amorphous In-Ga-Zn oxide (In:Ga:Zn = 1:3:2), Zn atom (bonded to 5 O; to 4 O without the defect; 3.69 Å from the defect) at an O vacancy holding one H (charge -1; as H on metal; the missing O was bonded to 1 In, 1 Ga and 1 Zn; nearest metals Zn at 1.8 Å, In at 2.3 Å, Ga at 2.8 Å, Zn at 3.2 Å and Ga at 3.5 Å)
functional: LAK on r²SCAN geometries
remark: such values missed their lab check; a learned potential made the glass; metals trap two of the electrons, and in HSE06 such forms are almost never as stable as charge +1; includes a lasting rearrangement of the glass
electric quadrupole interaction constant C_Q(⁶⁷Zn): 15.4 MHz

the gas-phase dissociative electron attachment e⁻ + CHI3 → CHI2 + I⁻
functional: ωB97M-V//ωB97X-D3(BJ)
remark: not checked against measurements
thermochemical threshold Eth(0 K): -1.08 eV

reaction SiICH2CHCH2(a) → SiCH2CHCH2(a) + I(a) on IrSi(011), Si termination, b < a < c axis convention
functional: rev-vdW-DF2
remark: this method missed its lab check
forward activation barrier from the adsorbed reactant: 0.49 eV

monoclinic ordered In0.125Al0.875N in Cm, substitutional S impurity at the N site (S_N), chemically ordered alloy, 2a site, 4 Al neighbors, mean bond length 1.94 Å, elemental reservoirs
functional: HSE06
remark: not checked against measurements
defect formation energy E^f for a mid-gap Fermi level: 0.65 eV
energetically most favorable charge state, Fermi level halfway between VBM and CBM: 1 e
formation energy E_f of the defect with charge +1 for a Fermi level at the top of the valence band: -1.62 eV

dissociative attachment process e + VO2Cl → Cl + VO2⁻ in the gas phase
functional: PBE0-D3(BJ)//ωB97X-D3(BJ)
remark: not checked against measurements
thermochemical threshold Eth(0 K): 2.18 eV

cubic PtAl intermetallic in P2_13, unsupported Ø 1.09 nm nanowire with [111] axial orientation, made, 54-atom Al27Pt27 repeat unit, axial transport at 300 K
functional: PBEsol + non-self-consistent spin-orbit coupling on rescaled r²SCAN geometries
remark: not checked against measurements; partly reconstructed from the ideal cut; the k-mesh may miscount a channel
ballistic Landauer conductance: 2.70 G₀
ballistic electrical conductance divided by cross-section area: 0.226 ×10¹⁵ S/m²
ballistic conductance per unit area relative to bulk: 1.12
ratio of electrical conductivity to that of the bulk for a common constant relaxation time: 0.407

the reaction CH3C(N)NC(CH)O* → CH3C(N)N* + CHCO* on Cu(111)
functional: rev-vdW-DF2
remark: not checked against measurements
reaction energy for separately adsorbed reactants and products: 0.75 eV

[Nb(OH)]⁻ → OH + Nb⁻ (gas phase)
functional: ωB97M-V//ωB97X-D3(BJ)
remark: not checked against measurements; an atom's spin-orbit lowering may be too small
dissociation energy at 0 K: 4.74 eV

Al_Ti in an amorphous-Ta2O5 stack between TiN(001) electrodes carrying 5.2×10¹⁴ additional O per cm², electrode termination layer at interface 1, bonded to 5 N and 1 O atoms, sheet density 8.6×10¹³/cm²
functional: LAK
remark: one site in one model; only its sign was checked against measurements
ΔΦe, positive for increasing effective work function: 0.08 eV

cleavage of the Si–C bond in Si(OSiH3)2(OH)-CH3, a molecular model of low-k organosilicate glass, by the F⁻ ion in water, plus 3 explicit H2O, etchant conc. 1 M, proceeding associatively
functional: LC-ωPBE-D3(BJ)/SMD//B3LYP-D4
remark: this method missed its lab check; the change with temperature is unreliable
log₁₀(k_TST/s⁻¹) per bond (80 °C, [etchant] = 1 M): -16.1

gas-phase reaction [BMe2Et]2 → 2 BMe2Et
functional: ωB97M(2)//PBE0-D3(BJ)
remark: not checked against measurements; the dimer is a loose pair
dissociation enthalpy (T = 298 K): 9.6 kJ mol⁻¹

amorphous GaZnO_x (Ga/Zn = 1/1), Ga atom (neighbours O at 1.86, 1.87, 1.91 and 2.01 Å; nearest metal Zn at 2.91 Å; 5.91 Å from the defect) at an O vacancy holding one H (charge 0; as H on metal; the missing O was bonded to 2 Ga and 1 Zn; nearest metals Ga at 1.8 Å, Zn at 2.0 Å, Ga at 2.9 Å, Zn at 3.0 Å and Zn at 3.1 Å)
functional: LAK on r²SCAN geometries
remark: a learned potential made the glass; this form is never the stable one in HSE06
s-projected atomic spin population (PAW sphere): 0.003 electrons
spin-up minus spin-down p occupancy of the atom's PAW sphere: 0.002 electrons
atomic d spin population ρd within the PAW radius: 0.001 electrons

gaseous Ru(C6H6)⁺, doublet, cation of: (benzene)ruthenium
functional: ωB97X-D3(BJ)
vibrational zero-point energy: 2.840 eV

bare W(110), N atom (bonded to O, and to 3 W of the surface) of intact adsorbed NO, coverage 0.88 per nm²
functional: r²SCAN+rVV10
remark: at best metastable, as a reacted form is lower
length of the N–O bond: 1.44 Å
shortest N–W bond length to the surface: 2.02 Å
d_max(N–W_surf): 2.22 Å
vertical position with respect to the top non-H surface atom prior to adsorption: 1.3 Å

gas-phase reaction WF6 + HOSiH2OSiH2OH → W(OSiH2OSiH2OH)F5 + HF, second reactant: a molecular model of a pair of neighbouring silanols; surface modeled: silica
functional: ωB97M-V//ωB97X-D3(BJ)
Eckart tunnelling correction κ for the highest-energy TS at 100 °C: 1.1
Eckart tunnelling correction κ for the highest-energy TS at 200 °C: 1.1
Eckart tunnelling correction κ for the highest-energy TS at 300 °C: 1
Eckart tunnelling correction κ for the highest-energy TS at 400 °C: 1

amorphous HfO2 with 6.7 OH/nm², bis(cyclopentadienyl)ruthenium adsorbed, supercell area of 1.19 nm²
functional: HSE06-D3(BJ)//r²SCAN+rVV10
remark: not checked against measurements; one patch of a glass that a learned potential made
ΔE_ads for the molecularly adsorbed state (negative = stable): -1.25 eV